When CaMgYZn (No. 99) is calculated with SCAN+rVV10, the D(E) averaged from about 0.2 eV below to about 0.2 eV above E_F is 0.767 states/eV per atom and the avg. Fermi velocity v_F is 3.235 10⁵ m/s.
We ran optB86b-vdW on the (111) surface of Cr (Pm-3n) (6.8 Å film) and found that its D(E) averaged from about 0.2 eV below to about 0.2 eV above E_F is 1.222 states/eV per atom.
When the (10-10) surface of YAgSn (P63mc) (16.2 Å film) is calculated with PBEsol, the D(E) averaged from about 0.2 eV below to about 0.2 eV above E_F is 0.450 states/eV per atom.
When a slab model of the (100) surface of Pd2Au6Al (roughly 14 angstroms thick, using the ordered phase's crystallographic axes) is calculated with r2SCAN, the D(E) averaged from about 0.2 eV below to about 0.2 eV above E_F is 0.316 states/eV per atom.
We ran PBEsol on the (100) facet of NpCu2Ge2 (No. 139) (film thickness 6.0 Å) and found that its D(E) averaged from about 0.2 eV below to about 0.2 eV above E_F is 1.573 states/eV per atom, its spin polarisation of the electronic states near the Fermi level is 70.98 % and its maximum site-projected spin moment is 3.900 Bohr magnetons.
When Zr3O2 (No. 167) is calculated with r2SCAN+D3(BJ), the D(E) averaged from about 0.2 eV below to about 0.2 eV above E_F is 0.189 states/eV per atom.
We ran vdW-DF-cx on W3Cr (No. 225) and found that its D(E) averaged from about 0.2 eV below to about 0.2 eV above E_F is 0.515 states/eV per atom and its avg. Fermi velocity v_F is 4.262 10⁵ m/s.
We ran r2SCAN on a slab model of the (10-11) surface of Ba2Sr7 (parent-cubic {811} orientation, with a thickness of about 10 Å) and found that its D(E) averaged from about 0.2 eV below to about 0.2 eV above E_F is 1.475 states/eV per atom.